Computed values

formula  symmetry  method  remark  net magnetic moment [μB/atom]
Nb2CeSr2N6  I4/mmm  hybrid DFT (HSE06)  -  0.00
Y2CaNS2  P-3m1  DFT (r2SCAN)  -  0.00
TaBaO2N  P4/mmm  DFT (r2SCAN)  -  0.00
Pd3LaSe4  Pm-3n  DFT (r2SCAN)  -  0.00
AgNd5Se8  I-4  r2SCAN+rVV10  4f moments left out  0.00
CdAs2  P43212  DFT (r2SCAN)  -  0.00
Mo2PbTl2O8  R-3m  r2SCAN+rVV10  -  0.00
InHf2C MAX phase  P63/mmc  r2SCAN+rVV10  -  0.00
ZnCu2SiTeS3  P1  HSE06+D3  -  0.00
Hf2Se  P63/mmc  DFT (r2SCAN)  -  0.00
Pr3CBr5  P-1  r2SCAN+rVV10  4f moments left out  0.00
TlSbP2Se6  P21  r2SCAN+rVV10  -  0.00
Ca2Ge7O16  P-4b2  PBE0  -  0.00
Ag2HgGeTe3S  Cm  r2SCAN+rVV10  -  0.00
Hg2CsBr5  P21/m  r2SCAN+rVV10  -  0.00
Ca4SiP4  P-43n  DFT (r2SCAN)  -  0.00
Nb4InCu8Y3Sr8O32  P1  DFT (r2SCAN)  -  0.00
Al6Ge5  R-3c  r2SCAN+rVV10  -  0.00
delta-Sb2Te  -  r2SCAN+D4  -  0.00
GaCu2Sr  R-3m  DFT (PBEsol)  -  0.00
GaCdBO4  I-4  hybrid DFT (HSE06)  -  0.00
Y4Se7  P-42m  optB86b-vdW  -  0.00
Cu16NiGa15Se24S8  P1  DFT (r2SCAN)  -  0.00
Hf5C4O  I4/m  DFT (r2SCAN)  -  0.00